{"formula": "a-In-Ga-O (cation ratio In:Ga = 1:2)", "case": "O atom (bonded to 3 Ga at 1.84 to 1.92 Å), sample 5, generated by quenching, no defect introduced", "xc": "HSE06 on r2SCAN geometries", "remark": "such values missed their lab check; a learned potential made the glass", "quadrupole coupling C_Q of ¹⁷O [MHz]": -3.67}
{"formula": "hydrolytic cleavage of the tin–oxygen bond of the SnO2 model compound Sn(OH)F2-OSn(OH)3 by H3O⁺ in aqueous acid", "case": "3 more waters included explicitly, 1 mol dm⁻³ etchant, proceeds by hydrolysis", "xc": "B3LYP-D4/C-PCM", "remark": "this method missed its lab check; the metal has fewer neighbors than in many solids, so may react far more easily than its film; the metal may hold too few waters; ωB97M-V's barriers on metals are below measured ones; forms with a further bridge, which can be much lower, were left out", "Gibbs energy rise at 25 °C (between the two points that set ωB97M-V's barrier) [kJ/mol]": 56.7}
{"formula": "F-43m ZnTe host with gallium incorporated at 3.12% of the zinc lattice positions (5.6×10²⁰ cm⁻³)", "case": "periodic dopant array, charge state q = 0, cell fixed to the undoped r2SCAN+rVV10 lattice, no SOC", "xc": "LAK on r2SCAN geometries", "remark": "not checked against measurements; one dopant per cell can't show mixed charge states", "number of free carriers per dopant in the host's bands": 0.00}
{"formula": "free-standing HfO2 slab (parent phase: monoclinic P21/c, orientation: (-111), cation layers: 6)", "case": "clean surfaces, 2 Sm substituting for Hf and 1 O vacancy per 44 Å² cell, dopants in the subsurface (second) cation layer", "xc": "LDA on r2SCAN+rVV10 geometries", "remark": "not checked against measurements; includes a move of the O vacancy to the surface", "solution energy (taking up bixbyite Sm2O3 and giving off monoclinic HfO2) [eV per Sm]": 0.178, "change on doping in the vacuum-level step (face near the dopants minus far face) [eV]": -0.22}
{"formula": "free-standing Hf0.5Zr0.5O2 slab (parent phase: monoclinic P21/c, orientation: (-111), cation layers: 6)", "case": "Hf and Zr in alternate planes, 2×1 cell, bare, doped with 1 Si for Hf per 88 Å² cell, dopants in the middle layers", "xc": "LDA on r2SCAN+rVV10 geometries", "remark": "not checked against measurements", "solution energy (taking up α-cristobalite and giving off monoclinic HfO2) [eV per Si]": 2.060, "magnitude of the change on doping in the vacuum-level step [eV]": 0.16}
{"formula": "reactant complex of the gas-phase addition Mo((CH3)3CN)2(N(CH3)2)2 + N2H4 → Mo((CH3)3CNH)((CH3)3CN)(N(CH3)2)2(NH2NH)", "case": "spin multiplicity 1", "xc": "PW6B95-D3(BJ)//ωB97X-D3(BJ)", "remark": "not checked against measurements", "enthalpy at 298 K relative to the separated reactants [kJ/mol]": -25.2}
{"formula": "amorphous InGaZnO_x (In/Ga/Zn molar ratio 1/1/2)", "case": "O atom (bonded to 1 Ga and 3 Zn; 3.01 Å from the defect) at an O vacancy with one H 3.4 Å away (charge -1; as H on metal; the missing O was bonded to 1 Ga and 3 Zn; the metals nearest to the vacant site are Zn at 1.5 Å, Ga at 1.6 Å, Zn at 2.8 Å, Zn at 3.3 Å and Zn at 3.4 Å)", "xc": "LAK on r2SCAN geometries", "remark": "such values missed their lab check; a learned potential made the glass; metals trap two of the electrons, and in HSE06 such forms are almost never as stable as charge +1", "quadrupole coupling C_Q of ¹⁷O [MHz]": 2.30}
{"formula": "thermal ALD of TiAl on Al-terminated γ-TiAl(110) from TiI4, then Al(CH3CH(CH2)CH3)3", "case": "doses: 10 Pa for 2 s then 100 Pa for 10 s, with 5 s purges", "xc": "a mean-field microkinetic model on rev-vdW-DF2 (worse than guessing on published processes)", "remark": "this model missed its lab check; saturation is unsure, as dense layers rebuild the surface; the cycles deposit an excess of the co-reactant's metal, with solid C favoured; the co-reactant alone keeps depositing its own metal", "net Al growth per cycle (400 °C) [atoms/nm²]": 8.4, "net Ti growth per cycle (400 °C) [atoms/nm²]": 0.11}
{"formula": "wurtzite AlN", "case": "Mg–H complex (Mg_Al–H_i), spin state with total moment 1 μB for defect charge -1 and 0 μB for defect charge -2", "xc": "HISS", "remark": "one charge is never the lowest (negative U); the pair isn't bound at some charges; such values missed their lab check", "emission width at 0 K (electron capture at charge -1) [eV]": 0.85, "emission width at 0 K (hole capture at charge -2) [eV]": 0.69}
{"formula": "monoclinic HfO2", "sg": "P21/c, no. 14", "case": "Sn–N complex (Sn_Hf–N_i), charge 0, spin 1/2, about C1 symmetry, nucleus: N with 1 O at 1.32 Å, 1 Sn at 2.09 Å and 2 Hf at 2.25 to 2.41 Å, part of the defect and with the most spin", "xc": "PBEsol on HSE06 geometries", "remark": "the sign means little, as η is near 1", "quadrupole coupling eQVzz/h of ¹⁴N [MHz]": 3.79}
{"formula": "amorphous In-Zn oxide (In:Zn = 5:1)", "case": "In atom (bonded to 6 O at 2.09 to 2.34 Å), defect-free, quenched sample 5", "xc": "HSE06 on r2SCAN geometries", "remark": "such values missed their lab check, which had only other elements; a learned potential made the glass", "quadrupole coupling C_Q of ¹¹⁵In [MHz]": -152}
{"formula": "F-43m InSb host with cadmium incorporated at 6.25% of the indium lattice positions (9.0×10²⁰ cm⁻³)", "case": "periodic dopant array, charge state q = 0, cell fixed to the undoped r2SCAN+rVV10 lattice, no SOC", "xc": "HSE06 on r2SCAN geometries", "remark": "not checked against measurements", "number of free holes per dopant": 1, "calculated band gap of the undoped host [eV]": 0.315}
{"formula": "O_i near the m-HfO2(001)/a-SiO2 interface", "case": "located 5.2 Å inside the amorphous SiO2 layer from interface 2, coordinated by 1 O + 2 Si at charge +1 and by 2 Si at charge -2", "xc": "HSE06 hybrid DFT", "remark": "one site in one model", "net spin moment (charge state 0) [μB]": 0.00, "length of the O atom's shortest bond, to O (charge state 0) [Å]": 1.431, "intrinsic atomic orbital (IAO) charge of the O atom (charge state 0) [e]": -0.48}
{"formula": "Ti(0001) (clean surface)", "case": "surface Ti atom (bonded to 9 Ti, and to Cl of the adsorbate; level with the adsorbate-free surface's top heavy atom; one of 5 alike) beside the adsorbed product of the step WCl5 → WCl4* + Cl*, surface coverage 0.84 nm⁻²", "xc": "r2SCAN+rVV10", "remark": "the product may have lower forms", "shortest bond length Ti-Ti [Å]": 2.75, "longest bond length Ti-Ti [Å]": 3.08, "bond length Ti-Cl (to the adsorbate) [Å]": 2.45}
{"formula": "the gas-phase protolysis B(CH3)(OCH3)2 + CH3OH → B(OCH3)3 + CH4", "xc": "PBE0-D3(BJ)//ωB97X-D3(BJ)", "reaction enthalpy at 298 K [kJ/mol]": -119.0}
{"formula": "gas-phase oxidative addition Ir(MeCp) + H2S → IrH(MeCp)(SH)", "xc": "ωB97X-D3(BJ)", "activation entropy at 298 K and 1 bar (from separated reactants, singlet path) [J/(mol K)]": -168.1, "zero-point contribution to the activation enthalpy (from separated reactants, singlet path) [kJ/mol]": 5.5}
{"formula": "N2H4/InP(110) adsorption system with a bare substrate", "case": "molecularly adsorbed at 0.68 per nm²", "xc": "r2SCAN+rVV10", "shortest bond from adsorbate N to surface In [Å]": 2.33, "largest change in N-H bond length on adsorption [Å]": 0.018, "largest change in N-N bond length on adsorption [Å]": 0.005}
{"formula": "a-In-Ga-O (cation ratio In:Ga = 2:1)", "case": "Ga atom (bonded to 5 O; 3.31 Å from the defect) at interstitial H (charge +1; as a hydroxyl; nearest metals In at 2.5 Å, In at 2.6 Å, In at 2.8 Å, Ga at 2.9 Å and In at 3.0 Å)", "xc": "r2SCAN meta-GGA", "remark": "such values missed their lab check; a learned potential made the glass; includes a lasting rearrangement of the glass", "quadrupole coupling C_Q of ⁷¹Ga [MHz]": 16.8, "field-gradient asymmetry η": 0.68}
{"formula": "unpassivated Ta(110) surface", "case": "reaction TaCl5 → TaCl4* + Cl* (dissociative adsorption), slab model with a 1.23 nm² lateral cell", "xc": "r2SCAN+rVV10", "remark": "not checked against measurements", "adsorption energy before reaction (negative if bound) [eV]": -5.72, "reaction energy (from the separated reactants to the product, at the best site found) [eV]": -6.19}
{"formula": "lone zinc atom on a free-standing one-layer GaS membrane with one missing S atom in the top face", "xc": "RPBE on r2SCAN+rVV10 geometries", "remark": "not checked against measurements; a lower state that displaces an atom of the sheet isn't counted", "barrier to pass through the sheet from its deepest site [eV]": 0.78}
{"formula": "NbSi2", "sg": "P6222", "case": "V migration by the vacancy mechanism, on Nb's site, paired with a vacancy of Nb, rich limits set by the pure elements or spontaneous vacancies, ignoring other compounds", "xc": "RPBE on r2SCAN geometries", "remark": "the same calculation in r2SCAN missed its lab check; an upper bound; diffusion in real samples may be far faster", "activation energy of diffusion with equilibrium vacancies (Nb-rich) [eV]": 8.20, "activation energy of diffusion with equilibrium vacancies (Si-rich) [eV]": 6.62}
{"formula": "α-quartz SiO2", "sg": "P3221, no. 154", "case": "P–S complex (PSi–SO), energetically preferred configuration in each charge state", "xc": "r2SCAN meta-GGA", "remark": "not checked against measurements", "relaxation volume (charge +1, Fermi level at the valence band top) [Å³]": 9.5, "relaxation volume (charge +1, Fermi level at the conduction band bottom) [Å³]": 24.4, "slope of the formation energy with tensile biaxial strain in the (001) plane (charge +1, Fermi level at the valence band top) [meV/%]": -37, "slope of the formation energy with tensile strain under uniaxial stress along [100] (charge +1, Fermi level at the valence band top, minimum over orientations) [meV/%]": -38, "slope of the formation energy with tensile strain under uniaxial stress along [100] (charge +1, Fermi level at the valence band top, maximum over orientations) [meV/%]": 12}
{"formula": "amorphous In-Ga-Zn oxide (In:Ga:Zn = 2:1:3)", "case": "Zn atom (bonded to 4 O; 2.90 Å from the defect) at interstitial H (charge +1; as a hydroxyl; nearest metals Zn at 2.4 Å, In at 2.7 Å, In at 2.7 Å, Zn at 2.9 Å and Zn at 3.0 Å)", "xc": "LAK on r2SCAN geometries", "remark": "such values missed their lab check; a learned potential made the glass; the sign means little, as η is near 1", "quadrupole coupling C_Q of ⁶⁷Zn [MHz]": 32.8}
{"formula": "the second intermediate in the aqueous oxidation of the Si-Si bond of Si(SiH3)F2-SiH3 (a cluster model of silicon) by HO2⁻", "case": "6 further explicit waters, etchant at 1 mol/L, multistep oxidation; at this point: adduct", "xc": "ωB97M-V/SMD//B3LYP-D4", "Si-Si Wiberg bond order (bond to the leaving group)": 0.89, "intrinsic atomic orbital charge on the central Si [e]": 1.18, "intrinsic atomic orbital charge on the leaving Si [e]": 0.30, "Si-O Wiberg bond order (new bond)": 0.51}